Computed values

Task: estimate the r2SCAN + transition-state theory with r2SCAN vibrations result for RuAl (ruthenium aluminide) (space group Pm-3m, no. 221) (0.2 at.% Ru-rich) (remark: this method missed its lab check on diffusion in compounds; uses lower magnetic states in which it wasn't relaxed; a lower path may exist).
Answer: Arrhenius activation energy of the mass-transport diffusion coefficient of complete formula units (not a tracer coefficient) at 300 °C 4.71 eV, log10 D of whole formula units (D in cm²/s, net transport, not tracer) at 100 °C -64.6, log10 D of whole formula units (D in cm²/s, net transport, not tracer) at 300 °C -42.7, log10 D of whole formula units (D in cm²/s, net transport, not tracer) at 400 °C -36.5, Arrhenius prefactor of the formula-unit diffusivity for net mass transport, non-tracer 0.05 cm²/s and formula-unit diffusion activation volume for net mass transport, not tracer diffusion 0.82 atomic volumes